Computed values

cubic spinel Zn2GeO4 [Fd-3m] by r²SCAN => DOS effective mass of electrons mde 0.26 mₑ, electron effective mass in the lightest direction 0.27 mₑ, electron effective mass in the heaviest direction 0.27 mₑ, CB to CB+1 separation ΔE at the CBM k-point 1.92 eV, hole DOS mass 5.10 mₑ, hole effective mass in the lightest direction 2.31 mₑ